Simulation summary

Task: estimate the DFT-r2SCAN result for the (31-1) face of thulium lead germanide Tm5Pb3Ge (C2/m).
Answer: E_surf 1.10 J m⁻²

Task: estimate the r2SCAN+rVV10 result for the (01-12) face of bismuth titanium selenide BiTiSe2 (R-3m).
Answer: E_surf 0.52 J m⁻²

Task: estimate the r2SCAN+rVV10 result for a MgPo(10-13) slab (P63/mmc).
Answer: E_surf 0.48 J m⁻²

Task: estimate the DFT-PBEsol result for the (111) surface of CoNi2Si6 (Cmcm) (no spin).
Answer: E_surf 1.66 J m⁻²

Q: What does r2SCAN+rVV10 give for the (103) face of strontium zinc antimonide SrZn2Sb2 (I4/mmm)?
A: The E_surf is 0.44 J m⁻².

Q: What does r2SCAN+rVV10 give for the (001) surface of CaCo2O4 (P2/m) (no spin)?
A: The E_surf is 1.41 J m⁻².

Task: estimate the r2SCAN+D4 result for a GaGeSe(10-10) slab (P63mc).
Answer: E_surf 0.84 J m⁻²

Q: What does r2SCAN+rVV10 give for the (141) face of cesium indium bismuth arsenide Cs3InBiAs (Ima2) (remark: perhaps lowered by a distortion)?
A: The E_surf is 0.26 J m⁻².

Task: estimate the DFT-r2SCAN result for the (01-11) face of lanthanum titanium oxide La14Ti12O45 (P-3).
Answer: E_surf 1.22 J m⁻²

Task: estimate the DFT-r2SCAN result for the (10-17) surface of B7O3N5 (R3m) (remark: may be polar).
Answer: E_surf 2.04 J m⁻²

Task: estimate the DFT-r2SCAN result for the (100) face of lanthanum lead germanide La5Pb2Ge2 (Cmce).
Answer: E_surf 0.78 J m⁻²

Q: What does DFT-r2SCAN give for the (110) face of magnesium zinc oxide MgZnO2 (Pmc21)?
A: The E_surf is 1.30 J m⁻².

Task: estimate the r2SCAN+U result for the (100) face of bismuth iron oxide BiFeO3 (Cc).
Answer: E_surf 0.72 J m⁻²

Task: estimate the DFT-r2SCAN result for the (101) surface of Ni2OsIr2 (C2/m) (no spin).
Answer: E_surf 2.76 J m⁻²

Task: estimate the DFT-r2SCAN result for the (201) face of gallium aluminum oxide Ga3Al3O8 (Cm).
Answer: E_surf 1.15 J m⁻²

Q: What does DFT-r2SCAN give for the (170) face of niobium silicide Nb6Si5 (Ibam)?
A: The E_surf is 2.27 J m⁻².